Calculated properties

According to r²SCAN, tetragonal V4MoCr5 (space group P4/mmm) has a d ln M/d ln V of 4.51 and an inverse volume compressibility of 148 GPa.